zinc-blende GaP in F-43m, interstitial P, charge 0, spin 1/2, about Cs symmetry, nucleus: P with 4 Ga at 2.32 to 2.36 Å, 3.79 Å from the atom with the most spin, mean of 2 alike
functional: DD-PBE0 on HSE06 geometries
remark: the isotropic part lacks core polarization
isotropic ³¹P hyperfine coupling constant: 46.6 MHz
³¹P dipolar HFC A_dip (A∥ = A_iso + 2A_dip): 5.79 MHz

ZB indium(III) phosphide, vacancy–vacancy defect pair (v(In)–v(P)), charge -1, spin 1/2, about C3v symmetry, nucleus: P with 4 In at 2.56 Å, 6.32 Å from the atom with the most spin, mean of 6 alike
functional: r²SCAN on HSE06 geometries
remark: this charge is never the stable one; the isotropic part lacks core polarization
isotropic ³¹P hyperfine coupling constant: 12.3 MHz
³¹P dipolar HFC A_dip (A∥ = A_iso + 2A_dip): 2.22 MHz